DFT results

Q: What does r²SCAN give for iron zinc antimonide (Fe₃ZnSb₁₂) [#148]?
A: The average QTAIM atomic volume of Fe is 13.7 Å³, the average QTAIM atomic volume of Zn is 15.7 Å³ and the average QTAIM atomic volume of Sb is 28.5 Å³.

Task: estimate the r²SCAN result for V14WAl [Cmmm].
Answer: average QTAIM atomic volume of V 13.1 Å³, average QTAIM atomic volume of W 21.6 Å³ and average QTAIM atomic volume of Al 14.2 Å³

Q: What does r²SCAN give for zirconium nickel oxide (Zr₃NiO) [#63]?
A: The average QTAIM atomic volume of Zr is 16.0 Å³, the average QTAIM atomic volume of Ni is 21.4 Å³ and the average QTAIM atomic volume of O is 10.7 Å³.

Q: What does r2SCAN+rVV10 give for cesium lanthanum cerium sulfide (Cs₄LaCe₃S₈) [#166]?
A: The average QTAIM atomic volume of Cs is 37.3 Å³, the average QTAIM atomic volume of La is 21.6 Å³, the average QTAIM atomic volume of Ce is 20.9 Å³ and the average QTAIM atomic volume of S is 34.2 Å³.

Q: What does r²SCAN give for RhPd₆Pt₅ intermetallic [#71]?
A: The average QTAIM atomic volume of Rh is 14.2 Å³, the average QTAIM atomic volume of Pd is 14.0 Å³ and the average QTAIM atomic volume of Pt is 16.4 Å³.

Q: What does r2SCAN+U give for chromium oxide (CrO₂) [#62]?
A: The average QTAIM atomic volume of Cr is 6.9 Å³ and the average QTAIM atomic volume of O is 12.2 Å³.

Task: estimate the r²SCAN result for Mg₂AgGa₉ intermetallic [#123].
Answer: average QTAIM atomic volume of Mg 6.3 Å³, average QTAIM atomic volume of Ag 18.4 Å³ and average QTAIM atomic volume of Ga 20.2 Å³

Task: estimate the r2SCAN+rVV10 result for lithium copper chloride (LiCuCl₄) [#14].
Answer: average QTAIM atomic volume of Li 3.6 Å³, average QTAIM atomic volume of Cu 10.3 Å³ and average QTAIM atomic volume of Cl 27.0 Å³

Q: What does r²SCAN give for In5Te [Cmmm]?
A: The average QTAIM atomic volume of In is 27.1 Å³ and the average QTAIM atomic volume of Te is 35.3 Å³.

Task: estimate the r²SCAN result for Ag₃AlSn intermetallic [#11].
Answer: average QTAIM atomic volume of Ag 19.3 Å³, average QTAIM atomic volume of Al 13.1 Å³ and average QTAIM atomic volume of Sn 22.0 Å³

Q: What does r²SCAN give for strontium aluminum fluoride (SrAlF₆) [#166]?
A: The average QTAIM atomic volume of Sr is 16.0 Å³, the average QTAIM atomic volume of Al is 3.0 Å³ and the average QTAIM atomic volume of F is 12.9 Å³.

Q: What does r²SCAN give for V₁₁Ir intermetallic [#71]?
A: The average QTAIM atomic volume of V is 12.4 Å³ and the average QTAIM atomic volume of Ir is 22.4 Å³.

Task: estimate the r²SCAN result for niobium iron silicide (Nb₂FeSi₂) [#71].
Answer: average QTAIM atomic volume of Nb 14.4 Å³, average QTAIM atomic volume of Fe 13.0 Å³ and average QTAIM atomic volume of Si 14.9 Å³

Task: estimate the r2SCAN+U result for BaSr₇Mn₂Ti₆O₂₄ [#38].
Answer: average QTAIM atomic volume of Ba 19.6 Å³, average QTAIM atomic volume of Sr 15.3 Å³, average QTAIM atomic volume of Mn 6.7 Å³, average QTAIM atomic volume of Ti 6.6 Å³ and average QTAIM atomic volume of O 12.2 Å³

Q: What does r²SCAN give for La₂AuP₂O [#12]?
A: The average QTAIM atomic volume of La is 20.3 Å³, the average QTAIM atomic volume of Au is 24.5 Å³, the average QTAIM atomic volume of P is 24.1 Å³ and the average QTAIM atomic volume of O is 13.9 Å³.

Q: What does r2SCAN+rVV10 give for TlNpH₂Br₈ [#2]?
A: The average QTAIM atomic volume of Tl is 33.1 Å³, the average QTAIM atomic volume of Np is 18.4 Å³, the average QTAIM atomic volume of H is 5.5 Å³ and the average QTAIM atomic volume of Br is 38.7 Å³.

Task: estimate the r2SCAN+rVV10 result for C₆H₁₄O₉ [#15].
Answer: average QTAIM atomic volume of C 7.0 Å³, average QTAIM atomic volume of H 4.1 Å³ and average QTAIM atomic volume of O 13.8 Å³

Task: estimate the r²SCAN result for YPd2B [P6222].
Answer: average QTAIM atomic volume of Y 14.7 Å³, average QTAIM atomic volume of Pd 20.5 Å³ and average QTAIM atomic volume of B 8.9 Å³

Q: What does r²SCAN give for yttrium palladium germanide (Y₂Pd₃Ge₄) [#64]?
A: The average QTAIM atomic volume of Y is 15.5 Å³, the average QTAIM atomic volume of Pd is 18.9 Å³ and the average QTAIM atomic volume of Ge is 18.6 Å³.

Task: estimate the r²SCAN result for lithium protactinium zirconium selenide (Li₃PaZr₂Se₆) [#12].
Answer: average QTAIM atomic volume of Li 3.9 Å³, average QTAIM atomic volume of Pa 20.9 Å³, average QTAIM atomic volume of Zr 15.3 Å³ and average QTAIM atomic volume of Se 32.3 Å³

Task: estimate the r2SCAN+rVV10 result for Cr2S2BrCl [Pmm2].
Answer: average QTAIM atomic volume of Cr 9.6 Å³, average QTAIM atomic volume of S 22.8 Å³, average QTAIM atomic volume of Br 33.1 Å³ and average QTAIM atomic volume of Cl 28.4 Å³

Q: What does r²SCAN give for lanthanum palladium platinum phosphide (La₂Pd₄Pt₂P) [#139]?
A: The average QTAIM atomic volume of La is 19.3 Å³, the average QTAIM atomic volume of Pd is 18.5 Å³, the average QTAIM atomic volume of Pt is 21.7 Å³ and the average QTAIM atomic volume of P is 13.2 Å³.

Q: What does r2SCAN+rVV10 give for cubic antiperovskite Sr₃AsN?
A: The average QTAIM atomic volume of Sr is 20.1 Å³, the average QTAIM atomic volume of As is 50.1 Å³ and the average QTAIM atomic volume of N is 19.5 Å³.

Q: What does r2SCAN+rVV10 give for C₂₆H₂₀N₂O₄S₄ [#2]?
A: The average QTAIM atomic volume of C is 9.3 Å³, the average QTAIM atomic volume of H is 6.6 Å³, the average QTAIM atomic volume of O is 18.1 Å³, the average QTAIM atomic volume of N is 11.6 Å³ and the average QTAIM atomic volume of S is 24.3 Å³.